Computed values

Within DFT-PBEsol, K3NaSiCN4 [Cm] (remark: doubtful: the cell and its end members may not have kept one structure) is found to have a ΔE_mix vs. C2/m K4SiCN4 and C2/m Na4SiCN4 of 16.92 meV atom⁻¹.
K2Na2SiCN4 [Cm] was studied in DFT-r2SCAN (remark: doubtful: the cell and its end members may not have kept one structure), where its ΔE_mix vs. C2/m K4SiCN4 and C2/m Na4SiCN4 equals 48.75 meV atom⁻¹.